Simulation summary

Formula & System & Method & Remark & C_Q(¹⁷O) [MHz] & Quadrupole asymmetry parameter η \\
\hline
In-Ga-Zn oxide (amorphous, 1:2:1 metal atomic ratio) & O atom (bonded to 3 Ga; 3.74 Å from the defect) at interstitial H (charge -1; as H on metal; nearest metals Ga at 1.6 Å, Zn at 2.1 Å, Ga at 2.7 Å, Ga at 3.1 Å and Ga at 3.2 Å) & DFT-r2SCAN & such values missed their lab check; a learned potential made the glass; usually not the lowest form at this charge; includes a lasting rearrangement of the glass & 5.61 & 0.17 \\
amorphous In-Ga-Zn oxide (In:Ga:Zn = 3:1:2) & O atom (bonded to 3 In and 1 Ga; 3.34 Å from the defect) at an O vacancy holding two H (charge +2; as one H on metal and a hydroxyl; the missing O was bonded to 2 In, 1 Ga and 1 Zn; nearest metals In at 2.0 Å, In at 2.2 Å, Ga at 2.2 Å, Zn at 2.9 Å and Ga at 3.4 Å) & DFT-r2SCAN & such values missed their lab check; a learned potential made the glass; the sign means little, as η is near 1 & 3.43 & 0.98 \\